DFT results

tetragonal Ge$_4$Ir$_3$La$_2$Rh in No. 115, neutral H interstitial defect ($\mathrm{H_{i}}$), 30-atom supercell / HSE06 / density of states within about 0.4 eV of the Fermi energy 0.399 states/eV per atom